Simulation summary

Within DFT-HSE06, Fe at the Ti position ($\mathrm{Fe_{Ti}}$) in rhombohedral TiBaO$_{3}$ (space group R3m, rhombohedral) is found to have a distance from the Fe atom to its nearest neighbour, O (charge +4) of 1.72 Å, a displacement of the Fe atom from the lattice site (charge +4) of 0.15 Å, a distance from the Fe atom to its nearest neighbour, O (charge +3) of 1.75 Å, a displacement of the Fe atom from the lattice site (charge +3) of 0.01 Å, a distance from the Fe atom to its nearest neighbour, O (charge +2) of 1.73 Å and a displacement of the Fe atom from the lattice site (charge +2) of 0.05 Å.